Computed values

a single C adatom on bare TiN(111), ending in Ti was studied in transition-state theory on rev-vdW-DF2 (remark: the same calculation in r2SCAN+rVV10 missed its lab check on barriers; the program warned about an electronic state), where its hopping rate per path in the easiest direction at 25 °C equals 0.00021 s⁻¹, its hopping rate per path in the easiest direction at 100 °C equals 0.48 s⁻¹, its hopping rate per path in the easiest direction at 250 °C equals 3300 s⁻¹ and its hopping rate per path in the easiest direction at 400 °C equals 440000 s⁻¹. a Rh monomer on Ir(110) was studied in transition-state theory on PBEsol (remark: the same calculation in r2SCAN+rVV10 missed its lab check on barriers), where its hopping rate per path in the easiest direction at 25 °C equals 0.026 s⁻¹, its hopping rate per path in the easiest direction at 100 °C equals 15 s⁻¹, its hopping rate per path in the easiest direction at 250 °C equals 20000 s⁻¹ and its hopping rate per path in the easiest direction at 400 °C equals 1.1e+06 s⁻¹. Within transition-state theory on r²SCAN+rVV10, a single Mo adatom on Cu(111) with Pt in a quarter of its top layer (remark: not checked against measurements; the added element's arrangement is assumed) is found to have a hopping rate per path in the easiest direction at 25 °C of 2e+09 s⁻¹, a hopping rate per path in the easiest direction at 100 °C of 7.8e+09 s⁻¹ and a hopping rate per path in the easiest direction at 250 °C of 3.6e+10 s⁻¹. Within transition-state theory on r²SCAN+rVV10, a lone W adatom on Mo(110) with W substituting for one in four surface-layer atoms (remark: not checked against measurements; the added element's arrangement is assumed) is found to have a hopping rate per path in the easiest direction at 25 °C of 0.064 s⁻¹, a hopping rate per path in the easiest direction at 100 °C of 31 s⁻¹, a hopping rate per path in the easiest direction at 250 °C of 36000 s⁻¹ and a hopping rate per path in the easiest direction at 400 °C of 1.8e+06 s⁻¹. a single Cu adatom on one pseudomorphic layer of Pt grown on Ru(0001) was studied in transition-state theory on RPBE with r²SCAN+rVV10's prefactor (remark: not checked against measurements; the added element's arrangement is assumed; only a scale, as the barrier is under 3 kT), where its hopping rate per path in the easiest direction at 250 °C equals 1.7e+11 s⁻¹ and its hopping rate per path in the easiest direction at 400 °C equals 3e+11 s⁻¹. Within transition-state theory on PBEsol with r²SCAN+rVV10's prefactor, an adsorbed Rh monomer on fully H-capped Si(111) (one H per topmost Si) (remark: the same calculation in r2SCAN+rVV10 missed its lab check on barriers; it lies within the top layers, so is no ordinary adatom) is found to have a hopping rate per path in the easiest direction at 25 °C of 8.9e-09 s⁻¹, a hopping rate per path in the easiest direction at 100 °C of 0.00013 s⁻¹, a hopping rate per path in the easiest direction at 250 °C of 7.2 s⁻¹ and a hopping rate per path in the easiest direction at 400 °C of 3100 s⁻¹. Within transition-state theory on rev-vdW-DF2 with r²SCAN+rVV10's prefactor, a single Pt atom adsorbed on clean GaN(10-10) (remark: the same calculation in r2SCAN+rVV10 missed its lab check on barriers) is found to have a hopping rate per path in the easiest direction at 25 °C of 0.0023 s⁻¹, a hopping rate per path in the easiest direction at 100 °C of 2.5 s⁻¹, a hopping rate per path in the easiest direction at 250 °C of 7200 s⁻¹ and a hopping rate per path in the easiest direction at 400 °C of 590000 s⁻¹. a single W adatom on W(110) with a 3:1 W:Ni mixed surface layer was studied in transition-state theory on PBEsol with r²SCAN+rVV10's prefactor (remark: not checked against measurements; the added element's arrangement is assumed), where its hopping rate per path in the easiest direction at 25 °C equals 2.6e-14 s⁻¹, its hopping rate per path in the easiest direction at 100 °C equals 4.4e-09 s⁻¹, its hopping rate per path in the easiest direction at 250 °C equals 0.0040 s⁻¹ and its hopping rate per path in the easiest direction at 400 °C equals 8.1 s⁻¹. Within transition-state theory on RPBE, an isolated Rh adatom on Rh(111) with 0.25 ML O (remark: not checked against measurements; the added element's arrangement is assumed; the prefactor is assumed, and may be tenfold off) is found to have a hopping rate per path in the easiest direction at 25 °C of 510000 s⁻¹, a hopping rate per path in the easiest direction at 100 °C of 1.7e+07 s⁻¹, a hopping rate per path in the easiest direction at 250 °C of 1e+09 s⁻¹ and a hopping rate per path in the easiest direction at 400 °C of 1e+10 s⁻¹. a Cl monomer on Ta(110) was studied in transition-state theory on RPBE with r²SCAN+rVV10's prefactor (remark: the same calculation in r2SCAN+rVV10 missed its lab check on barriers), where its hopping rate per path in the easiest direction at 25 °C equals 4.1e+07 s⁻¹, its hopping rate per path in the easiest direction at 100 °C equals 3.4e+08 s⁻¹, its hopping rate per path in the easiest direction at 250 °C equals 3.9e+09 s⁻¹ and its hopping rate per path in the easiest direction at 400 °C equals 1.5e+10 s⁻¹. a single Ti adatom on bare θ-TaN(0001), ending in Ta was studied in transition-state theory on r²SCAN+rVV10 with rev-vdW-DF2's prefactor (remark: this method missed its lab check on barriers; the program warned about an electronic state; the slab's magnetism may be an artefact), where its hopping rate per path in the easiest direction at 25 °C equals 1e+09 s⁻¹, its hopping rate per path in the easiest direction at 100 °C equals 4.9e+09 s⁻¹, its hopping rate per path in the easiest direction at 250 °C equals 3e+10 s⁻¹ and its hopping rate per path in the easiest direction at 400 °C equals 8e+10 s⁻¹. a single Au adatom on Pd(111) was studied in transition-state theory on r²SCAN+rVV10 with PBEsol's prefactor (remark: this method missed its lab check on barriers; the slab's magnetism may be an artefact), where its hopping rate per path in the easiest direction at 25 °C equals 7.7e+09 s⁻¹ and its hopping rate per path in the easiest direction at 100 °C equals 2.2e+10 s⁻¹. Within transition-state theory on rev-vdW-DF2 with r²SCAN+rVV10's prefactor, a single Rh adatom on bare NiAl(110) (remark: the same calculation in r2SCAN+rVV10 missed its lab check on barriers) is found to have a hopping rate per path in the easiest direction at 25 °C of 16000 s⁻¹, a hopping rate per path in the easiest direction at 100 °C of 750000 s⁻¹, a hopping rate per path in the easiest direction at 250 °C of 5.9e+07 s⁻¹ and a hopping rate per path in the easiest direction at 400 °C of 6.6e+08 s⁻¹. a H monomer on Ti(0001) was studied in transition-state theory on r²SCAN+rVV10 with PBEsol's prefactor (remark: this method missed its lab check on barriers), where its hopping rate per path in the easiest direction at 25 °C equals 4.5e+08 s⁻¹, its hopping rate per path in the easiest direction at 100 °C equals 3.7e+09 s⁻¹, its hopping rate per path in the easiest direction at 250 °C equals 4.3e+10 s⁻¹ and its hopping rate per path in the easiest direction at 400 °C equals 1.7e+11 s⁻¹. a single Cu adatom on monolayer h-BN was studied in transition-state theory on PBEsol with r²SCAN+rVV10's prefactor (remark: the same calculation in r2SCAN+rVV10 missed its lab check on barriers; only a scale, as the barrier is under 3 kT), where its hopping rate per path in the easiest direction at 250 °C equals 1.2e+11 s⁻¹ and its hopping rate per path in the easiest direction at 400 °C equals 2.2e+11 s⁻¹.